Calculated properties

* VPd14Ga (P4/mmm), neutral V-on-Pd antisite (site 5 of 5), 32-atom cell, from the pure elements: PET-OMAD-S (machine-learned potential) formation energy E_f -0.90 eV
* magnesium cadmium zinc oxide Mg2CdZnO4 (Pm, monoclinic), neutral O vacancy defect (site 6 of 8), pure-element reservoirs, 64-atom supercell: r²SCAN formation energy E_f 4.75 eV
* W7MoN8 (P2), neutral W vacancy (site 4 of 4), 32-atom cell, from the pure elements: SevenNet-0 (machine-learned potential) formation energy E_f -0.33 eV
* magnesium platinum palladium antimonide MgPt4PdSb (P4/mmm, tetragonal), neutral Sb-on-Pt antisite, pure-element reservoirs, 28-atom supercell: LDA (remark: doubtful: it includes the strain energy of another functional's geometry) formation energy E_f 0.46 eV
* cadmium zinc telluride CdZn5Te6 (R3, rhombohedral), neutral Te vacancy defect (site 3 of 4), pure-element reservoirs, 24-atom supercell: r²SCAN formation energy E_f 3.39 eV
* Na2MnSiSe4 (P-4), neutral Mn vacancy (site 2 of 2), 32-atom cell, from the pure elements: HSE06 (remark: doubtful: it includes the strain energy of another functional's geometry) formation energy E_f 4.00 eV
* Ti4NbCN4 (R-3m), neutral Ti vacancy (next to 3 C and 3 N), 40-atom cell, from the pure elements: HSE06 (remark: doubtful: it includes the strain energy of another functional's geometry) formation energy E_f 5.32 eV
* titanium hafnium niobium carbide TiHf2NbC4 (P2/m, monoclinic), neutral Hf-on-Nb antisite, pure-element reservoirs, 32-atom supercell: r²SCAN formation energy E_f -0.63 eV
* indium arsenide (P4_2/mnm, tetragonal), neutral interstitial H atom, 32-atom host supercell, In-rich regime: PBEsol (remark: doubtful) formation energy E_f 0.89 eV
* Ca2ZnGa4Al3 (P-4m2), neutral Ga vacancy (site 3 of 3), 30-atom cell, from the pure elements: HSE06 (remark: doubtful: it includes the strain energy of another functional's geometry) formation energy E_f 1.38 eV
* scandium indium gallium nitride ScInGaN3 (Cc, monoclinic), neutral Sc vacancy defect, pure-element reservoirs, 36-atom supercell: r²SCAN formation energy E_f 9.78 eV
* Ir-Cu-Al compound IrCu2Al9 (P4/mmm, tetragonal), neutral Al vacancy defect (site 3 of 4), pure-element reservoirs, 48-atom supercell: HSE06 (remark: doubtful: it includes the strain energy of another functional's geometry) formation energy E_f 0.65 eV
* BaPdI4O12 (P1), neutral O vacancy (site 9 of 12), 36-atom cell, from the pure elements: HSE06 formation energy E_f 1.43 eV
* MgNi4As2 (P42/mnm), neutral Mg-on-Ni antisite, 28-atom cell, from the pure elements: MACE-MPA-0 (machine-learned potential) formation energy E_f 0.17 eV
* Ti3Nb2CN4 (I4mm, tetragonal), neutral N vacancy defect (site 2 of 4), pure-element reservoirs, 50-atom supercell: r²SCAN formation energy E_f 2.99 eV
* V-Pd-Bi compound V2Pd9Bi (P4/mmm, tetragonal), neutral vanadium-on-Pd antisite (site 2 of 4), pure-element reservoirs, 24-atom supercell: r²SCAN formation energy E_f 0.53 eV